Calculated properties

TASK on r2SCAN geometries run on β-Ga₂O₃:Si (C2/m) with [Si] = 1.6×10²¹ cm⁻³ (4.17% of the Ga sites), ordered array of neutral impurities, 4 nearest-neighbor O, pure host's r2SCAN lattice, local symmetry Cs, spin-orbit coupling neglected (remark: not checked against measurements) finished: v_doped/v_undoped (band velocity at the Fermi surface, supercell folding corrected) = 0.99, unfolded spectral weight at the Fermi level = 98 %, projection of the band onto Si atoms at the Fermi surface = 0.7 %, wavefunction weight of the undoped band on the replaced atom at kF = 2.2 %
LAK on r2SCAN geometries run on SnO₂:Cl (P42/mnm, 1.04% of O sites, [Cl] = 5.7×10²⁰ cm⁻³), periodically repeated neutral impurities of C2v symmetry, r2SCAN lattice of the pure host, spin-orbit coupling not included (remark: not checked against measurements; another form is close in energy, and other methods may prefer it) finished: v_doped/v_undoped (band velocity at the Fermi surface, supercell folding corrected) = 0.99, unfolded spectral weight at the Fermi level = 98 %, projection of the band onto Cl atoms at the Fermi surface = 0.6 %, wavefunction weight of the undoped band on the replaced atom at kF = 0.4 %
DFT (r2SCAN) run on In-doped β-Ga₂O₃ (C2/m, 1.67% of Ga sites substituted, 6.3×10²⁰ cm⁻³), r2SCAN cell dimensions of the dopant-free crystal, periodic neutral dopants on 6-coordinate sites with O ligands, spin-orbit effects excluded (remark: not checked against measurements) finished: ratio of doped to pristine conduction band velocity where EF would lie with one electron per dopant, corrected for the array's zone folding = 1, spectral weight of the unfolded conduction band at the level corresponding to one electron per dopant = 100 %, In character of the conduction band at the Fermi level corresponding to one electron per dopant = 1.5 %, fraction of the conduction band on the replaced host atom prior to doping, at the filling level for one electron per dopant = 0.9 %
DFT (r2SCAN) run on Sb-doped 3C-SiC (F-43m) with 6.25% of the Si sites substituted (3.0×10²¹ cm⁻³), neutral dopants arranged periodically, fixed undoped r2SCAN cell, without spin-orbit interaction (remark: not checked against measurements) finished: v_doped/v_undoped (band velocity at the Fermi surface, supercell folding corrected) = 0.99, unfolded spectral weight at the Fermi level = 99 %, projection of the band onto Sb atoms at the Fermi surface = 14 %, wavefunction weight of the undoped band on the replaced atom at kF = 4.7 %
TASK on r2SCAN geometries run on Ga-site-doped InGaZnO₄ (R3m, Al/(Al + Ga) = 4 at.%, N_Al = 4.9×10²⁰ cm⁻³), crystalline, Ga and Zn in distinct layers, ordered neutral dopants, lattice constants fixed at pristine r2SCAN values, SOC neglected (remark: not checked against measurements) finished: ratio of doped to pristine conduction band velocity where EF would lie with one electron per dopant, corrected for the array's zone folding = 0.99, spectral weight of the unfolded conduction band at the level corresponding to one electron per dopant = 100 %, Al character of the conduction band at the Fermi level corresponding to one electron per dopant = 0.2 %, fraction of the conduction band on the replaced host atom prior to doping, at the filling level for one electron per dopant = 0.8 %
DFT (r2SCAN) run on GaAs:Mg (F-43m, [Mg] = 1.4×10²¹ cm⁻³, 6.25% of the Ga sublattice), neutral dopants arranged periodically, fixed undoped r2SCAN cell, without spin-orbit interaction (remark: not checked against measurements) finished: v_doped/v_undoped (band velocity at the Fermi surface, supercell folding corrected) = 0.92, unfolded spectral weight at the Fermi level = 87 %, projection of the band onto Mg atoms at the Fermi surface = 1.1 %, wavefunction weight of the undoped band on the replaced atom at kF = 1.8 %
TASK on r2SCAN geometries run on Zn-site-doped InGaZnO₄ (R3m, Si/(Si + Zn) = 6.25 at.%, N_Si = 7.7×10²⁰ cm⁻³), crystalline, Ga and Zn in distinct layers, ordered neutral dopants, lattice constants fixed at pristine r2SCAN values, dopant site symmetry m, SOC neglected (remark: not checked against measurements) finished: v_doped/v_undoped (band velocity at the Fermi surface, supercell folding corrected) = 1, unfolded spectral weight at the Fermi level = 98 %, projection of the band onto Si atoms at the Fermi surface = 0.2 %, wavefunction weight of the undoped band on the replaced atom at kF = 0.5 %
LAK on r2SCAN geometries run on Zn-substituted GaN (P63mc, Ga-site dopant fraction 2.78%, dopant concentration 1.2×10²¹ cm⁻³), neutral dopants arranged periodically, fixed undoped r2SCAN cell, without spin-orbit interaction (remark: not checked against measurements; the mass is rough, as the band is strongly mixed) finished: v_doped/v_undoped (band velocity at the Fermi surface, supercell folding corrected) = 0.94
LAK on r2SCAN geometries run on Si3Ge (P-4m2) with C on 4.17% of the Si sites (1.5×10²¹ cm⁻³), ordered alloy, periodic array of neutral dopants, site beside 4 Si, at the undoped r2SCAN lattice, site symmetry -42m, no spin-orbit coupling (remark: not checked against measurements; another form is close in energy, and other methods may prefer it) finished: ratio of doped to pristine conduction band velocity where EF would lie with one electron per dopant, corrected for the array's zone folding = 0.94, spectral weight of the unfolded conduction band at the level corresponding to one electron per dopant = 89 %, C character of the conduction band at the Fermi level corresponding to one electron per dopant = 2.3 %, fraction of the conduction band on the replaced host atom prior to doping, at the filling level for one electron per dopant = 2.1 %
TASK on r2SCAN geometries run on InP:Mg (F-43m, [Mg] = 1.2×10²¹ cm⁻³, 6.25% of the In sublattice), periodic doping, neutral charge state, lattice vectors held at pristine r2SCAN+rVV10 values, SOC off (remark: not checked against measurements) finished: v_doped/v_undoped (band velocity at the Fermi surface, supercell folding corrected) = 0.93, unfolded spectral weight at the Fermi level = 95 %, projection of the band onto Mg atoms at the Fermi surface = 0.6 %, wavefunction weight of the undoped band on the replaced atom at kF = 1.6 %
HSE06 on r2SCAN geometries run on GaAs:B (F-43m, [B] = 1.4×10²¹ cm⁻³, 6.25% of the Ga sublattice), neutral dopants arranged periodically, fixed undoped r2SCAN cell, without spin-orbit interaction (remark: not checked against measurements) finished: ratio of doped to pristine conduction band velocity where EF would lie with one electron per dopant, corrected for the array's zone folding = 0.97, spectral weight of the unfolded conduction band at the level corresponding to one electron per dopant = 90 %, B character of the conduction band at the Fermi level corresponding to one electron per dopant = 4.3 %, fraction of the conduction band on the replaced host atom prior to doping, at the filling level for one electron per dopant = 3.9 %
DFT (r2SCAN) run on P-site-doped InP (F-43m) with 7.3×10²⁰ Se atoms per cm³ (3.7% of that sublattice), periodic doping, neutral charge state, lattice vectors held at pristine r2SCAN+rVV10 values, SOC off (remark: not checked against measurements) finished: v_doped/v_undoped (band velocity at the Fermi surface, supercell folding corrected) = 0.98, unfolded spectral weight at the Fermi level = 97 %, projection of the band onto Se atoms at the Fermi surface = 3.4 %, wavefunction weight of the undoped band on the replaced atom at kF = 1.4 %
DFT (r2SCAN) run on R3m InGaZnO₄ with 2.78% of the O atoms replaced by Se (1.4×10²¹ cm⁻³), crystal with Ga and Zn in separate layers, periodic array of neutral dopants, site beside 1 Ga and 3 Zn, at the undoped r2SCAN lattice, site symmetry m, no spin-orbit coupling (remark: not checked against measurements; another form is close in energy, and other methods may prefer it) finished: ratio of doped to pristine conduction band velocity where EF would lie with one electron per dopant, corrected for the array's zone folding = 1, spectral weight of the unfolded conduction band at the level corresponding to one electron per dopant = 95 %, Se character of the conduction band at the Fermi level corresponding to one electron per dopant = 1.8 %, fraction of the conduction band on the replaced host atom prior to doping, at the filling level for one electron per dopant = 1.2 %
LAK on r2SCAN geometries run on Si-site-doped SiGe (F-43m) with 8.7×10²⁰ Al atoms per cm³ (3.7% of that sublattice), ordered alloy, neutral dopants in a periodic supercell, undoped r2SCAN lattice parameters, without SOC (remark: not checked against measurements) finished: v_doped/v_undoped (band velocity at the Fermi surface, supercell folding corrected) = 0.98, unfolded spectral weight at the Fermi level = 90 %, projection of the band onto Al atoms at the Fermi surface = 3.8 %, wavefunction weight of the undoped band on the replaced atom at kF = 1.5 %
DFT (r2SCAN) run on In-site-doped InGaZnO₄ (R3m, Sb/(Sb + In) = 6.25 at.%, N_Sb = 7.7×10²⁰ cm⁻³), crystalline, Ga and Zn in distinct layers, ordered neutral dopants, lattice constants fixed at pristine r2SCAN values, SOC neglected (remark: not checked against measurements) finished: ratio of doped to pristine conduction band velocity where EF would lie with one electron per dopant, corrected for the array's zone folding = 0.98, spectral weight of the unfolded conduction band at the level corresponding to one electron per dopant = 79 %, Sb character of the conduction band at the Fermi level corresponding to one electron per dopant = 3.8 %, fraction of the conduction band on the replaced host atom prior to doping, at the filling level for one electron per dopant = 1.8 %
TASK on r2SCAN geometries run on Ge-site-doped SiGe (F-43m) with 7.3×10²⁰ Ga atoms per cm³ (3.12% of that sublattice), ordered alloy, neutral dopants in a periodic supercell, undoped r2SCAN lattice parameters, without SOC (remark: not checked against measurements) finished: v_doped/v_undoped (band velocity at the Fermi surface, supercell folding corrected) = 1, unfolded spectral weight at the Fermi level = 94 %, projection of the band onto Ga atoms at the Fermi surface = 4.3 %, wavefunction weight of the undoped band on the replaced atom at kF = 1.9 %
DFT (r2SCAN) run on Ge-site-doped SiGe (F-43m) with 2.2×10²⁰ Sn atoms per cm³ (0.926% of that sublattice), ordered alloy, neutral dopants in a periodic supercell, undoped r2SCAN lattice parameters, without SOC (remark: not checked against measurements) finished: ratio of doped to pristine conduction band velocity where EF would lie with one electron per dopant, corrected for the array's zone folding = 1, spectral weight of the unfolded conduction band at the level corresponding to one electron per dopant = 99 %, Sn character of the conduction band at the Fermi level corresponding to one electron per dopant = 0.5 %, fraction of the conduction band on the replaced host atom prior to doping, at the filling level for one electron per dopant = 0.5 %
DFT (r2SCAN) run on I-substituted ZnO (P63mc, O-site dopant fraction 2.78%, dopant concentration 1.2×10²¹ cm⁻³), neutral dopants arranged periodically, fixed undoped r2SCAN cell, without spin-orbit interaction (remark: not checked against measurements) finished: v_doped/v_undoped (band velocity at the Fermi surface, supercell folding corrected) = 1.01, unfolded spectral weight at the Fermi level = 93 %, projection of the band onto I atoms at the Fermi surface = 1.6 %, wavefunction weight of the undoped band on the replaced atom at kF = 1.6 %
TASK on r2SCAN geometries run on Si3Ge (P-4m2) with C on 0.694% of the Si sites (2.5×10²⁰ cm⁻³), ordered alloy, periodic array of neutral dopants, site beside 4 Si, at the undoped r2SCAN lattice, site symmetry -42m, no spin-orbit coupling (remark: not checked against measurements; another form is close in energy, and other methods may prefer it) finished: ratio of doped to pristine conduction band velocity where EF would lie with one electron per dopant, corrected for the array's zone folding = 1.01, spectral weight of the unfolded conduction band at the level corresponding to one electron per dopant = 98 %, C character of the conduction band at the Fermi level corresponding to one electron per dopant = 0.0 %, fraction of the conduction band on the replaced host atom prior to doping, at the filling level for one electron per dopant = 0.2 %
HSE06 on r2SCAN geometries run on InGaZnO4 (R3m) with Ta on 11.1% of the In sites (1.4×10²¹ cm⁻³), crystal with Ga and Zn in separate layers, periodic array of neutral dopants, at the undoped r2SCAN lattice, no spin-orbit coupling (remark: not checked against measurements; the mass is rough, as the band is strongly mixed) finished: v_doped/v_undoped (band velocity at the Fermi surface, supercell folding corrected) = 0.69
LAK on r2SCAN geometries run on β-Ga₂O₃:Ce (C2/m) with [Ce] = 3.2×10²¹ cm⁻³ (8.33% of the Ga sites), r2SCAN cell dimensions of the dopant-free crystal, periodic neutral dopants on 6-coordinate sites with O ligands, spin-orbit effects excluded (remark: not checked against measurements; dopant states pin the Fermi level, so the carrier count is an estimate) finished: ratio of doped to pristine conduction band velocity where EF would lie with one electron per dopant, corrected for the array's zone folding = 0.91, spectral weight of the unfolded conduction band at the level corresponding to one electron per dopant = 70 %, Ce character of the conduction band at the Fermi level corresponding to one electron per dopant = 13 %, fraction of the conduction band on the replaced host atom prior to doping, at the filling level for one electron per dopant = 4.0 %
HSE06 on r2SCAN geometries run on R3m InGaZnO₄ with 11.1% of the Ga atoms replaced by Ti (1.4×10²¹ cm⁻³), crystalline, Ga and Zn in distinct layers, ordered neutral dopants, lattice constants fixed at pristine r2SCAN values, SOC neglected (remark: not checked against measurements) finished: v_doped/v_undoped (band velocity at the Fermi surface, supercell folding corrected) = 0.92, unfolded spectral weight at the Fermi level = 88 %, projection of the band onto Ti atoms at the Fermi surface = 7.5 %, wavefunction weight of the undoped band on the replaced atom at kF = 1.8 %
HSE06 on r2SCAN geometries run on silicon (space group Fd-3m) substitutionally doped with thallium to 7.7×10²⁰ atoms/cm³ (1.56 atomic percent), neutral dopants arranged periodically, fixed undoped r2SCAN cell, without spin-orbit interaction (remark: not checked against measurements; the mass is rough, as the band is strongly mixed) finished: v_doped/v_undoped (band velocity at the Fermi surface, supercell folding corrected) = 0.97
TASK on r2SCAN geometries run on P42/mnm SnO₂ with [Cl_O] = 1.7×10²¹ cm⁻³ (3.12% of O sites), periodically repeated neutral impurities of C2v symmetry, r2SCAN lattice of the pure host, spin-orbit coupling not included (remark: not checked against measurements; another form is close in energy, and other methods may prefer it) finished: v_doped/v_undoped (band velocity at the Fermi surface, supercell folding corrected) = 0.97, unfolded spectral weight at the Fermi level = 95 %, projection of the band onto Cl atoms at the Fermi surface = 2.0 %, wavefunction weight of the undoped band on the replaced atom at kF = 1.5 %
HSE06 on r2SCAN geometries run on 3C-SiC (F-43m) with B on 3.12% of the C sites (1.5×10²¹ cm⁻³), periodic array of neutral dopants, at the undoped r2SCAN lattice, no spin-orbit coupling (remark: not checked against measurements; its carriers are neither clearly free nor bound) finished: band velocity relative to the undoped band's (corrected for the array's band folding, valence band, at the level that one hole per dopant would reach) = 0.99, fraction of spectral weight preserved in the unfolded valence band at the energy that one hole per impurity atom would reach = 63 %, share of the band on B (valence band, at the level that one hole per dopant would reach) = 14 %, share of the band on the replaced atom before doping (valence band, at the level that one hole per dopant would reach) = 2.3 %
TASK on r2SCAN+rVV10 geometries run on V-substituted 2H-WSe₂ (P63/mmc, 3.12% of W replaced, N_V = 5.0×10²⁰ cm⁻³), layered bulk, neutral dopants in a periodic supercell, undoped r2SCAN+rVV10 lattice parameters, without SOC (remark: not checked against measurements) finished: v_doped/v_undoped (band velocity at the Fermi surface, supercell folding corrected) = 0.95, unfolded spectral weight at the Fermi level = 72 %, projection of the band onto V atoms at the Fermi surface = 14 %, wavefunction weight of the undoped band on the replaced atom at kF = 2.3 %
HSE06 on r2SCAN geometries run on β-Ga2O3 (C2/m) with S on 5.56% of the O sites (3.2×10²¹ cm⁻³), periodic array of neutral dopants, site beside 3 Ga (1 of them tetrahedral), at the undoped r2SCAN lattice, no spin-orbit coupling (remark: not checked against measurements) finished: ratio of doped to pristine conduction band velocity where EF would lie with one electron per dopant, corrected for the array's zone folding = 0.98, spectral weight of the unfolded conduction band at the level corresponding to one electron per dopant = 91 %, S character of the conduction band at the Fermi level corresponding to one electron per dopant = 3.1 %, fraction of the conduction band on the replaced host atom prior to doping, at the filling level for one electron per dopant = 3.2 %
LAK on r2SCAN geometries run on 3C-SiC (F-43m) with Te on 3.7% of the Si sites (1.8×10²¹ cm⁻³), periodic array of neutral dopants, at the undoped r2SCAN lattice, site symmetry -43m, no spin-orbit coupling (remark: not checked against measurements; another form is close in energy, and other methods may prefer it) finished: v_doped/v_undoped (band velocity at the Fermi surface, supercell folding corrected) = 0.93, unfolded spectral weight at the Fermi level = 89 %, projection of the band onto Te atoms at the Fermi surface = 21 %, wavefunction weight of the undoped band on the replaced atom at kF = 2.6 %
DFT (r2SCAN) run on GaAs (F-43m) with C on 6.25% of the As sites (1.4×10²¹ cm⁻³), periodic array of neutral dopants, at the undoped r2SCAN lattice, no spin-orbit coupling (remark: not checked against measurements) finished: v_doped/v_undoped (band velocity at the Fermi surface, supercell folding corrected) = 0.96, unfolded spectral weight at the Fermi level = 93 %, projection of the band onto C atoms at the Fermi surface = 2.3 %, wavefunction weight of the undoped band on the replaced atom at kF = 4.5 %
DFT (r2SCAN) run on B-doped 3C-SiC (F-43m) with 3.7% of the Si sites substituted (1.8×10²¹ cm⁻³), neutral dopants arranged periodically, fixed undoped r2SCAN cell, without spin-orbit interaction (remark: not checked against measurements) finished: v_doped/v_undoped (band velocity at the Fermi surface, supercell folding corrected) = 1, unfolded spectral weight at the Fermi level = 95 %, projection of the band onto B atoms at the Fermi surface = 2.0 %, wavefunction weight of the undoped band on the replaced atom at kF = 1.0 %
HSE06 on r2SCAN geometries run on Ge (Fd-3m) with In on 3.12% of the Ge sites (1.4×10²¹ cm⁻³), periodic array of neutral dopants, at the undoped r2SCAN lattice, no spin-orbit coupling, conduction band edge taken at L (remark: not checked against measurements) finished: v_doped/v_undoped (band velocity at the Fermi surface, supercell folding corrected) = 1.01, unfolded spectral weight at the Fermi level = 81 %, projection of the band onto In atoms at the Fermi surface = 7.1 %, wavefunction weight of the undoped band on the replaced atom at kF = 3.1 %
TASK on r2SCAN geometries run on GaN:Si (P6₃mc) with [Si] = 6.1×10²⁰ cm⁻³ (1.39% of N sites), neutral dopants arranged periodically, fixed undoped r2SCAN cell, without spin-orbit interaction (remark: not checked against measurements) finished: band velocity relative to the undoped band's (corrected for the array's band folding, valence band, at the level that one hole per dopant would reach) = 0.96, fraction of spectral weight preserved in the unfolded valence band at the energy that one hole per impurity atom would reach = 67 %, share of the band on Si (valence band, at the level that one hole per dopant would reach) = 0.2 %, share of the band on the replaced atom before doping (valence band, at the level that one hole per dopant would reach) = 1.1 %